DFT results

tetragonal SrAl₂S₄ (strontium thioaluminate) [I422] by HISS => Debye temperature from elastic constants 350.1 K
orthorhombic NbVB₂ [Pmc2₁] by DFT (PBEsol) => Debye temperature from elastic constants 857.1 K
tetragonal SrAl₂Se₄ [P4/nbm] by r2SCAN meta-GGA => Debye temperature from elastic constants 253.3 K
BaLa2TiO6 [R3] by DFT (PBEsol) => Debye temperature from elastic constants 318.0 K
tetragonal TiAg₂Sb [P4/mmm] by HSE06 hybrid DFT => Debye temperature from elastic constants 273.9 K
tetragonal ordered BeS₀.₅Se₀.₅ [I4̄2d] by r2SCAN meta-GGA => Debye temperature from elastic constants 563.0 K
TiZn2Ga [P4/mmm] by vdW-DF2 => Debye temperature from elastic constants 358.1 K
orthorhombic Pb₂SbAsO₄I₂ [Amm2] by MACE-MPA-0+D3(BJ) (machine-learned potential) => Debye temperature from elastic constants 151.6 K
rhombohedral Ba₃Y₄O₉ [R3̄] by DFT (PBEsol) => Debye temperature from elastic constants 386.4 K
monoclinic ordered Ba₀.₂Sr₀.₈Te [C2/m] by MACE-MPA-0 (machine-learned potential) => Debye temperature from elastic constants 205.3 K
orthorhombic Cs₂PtCl₂Br₂ [Pmm2] by rev-vdW-DF2 => Debye temperature from elastic constants 125.4 K
orthorhombic Mo₃Al [Cmcm] by DFT (PBEsol) => Debye temperature from elastic constants 367.6 K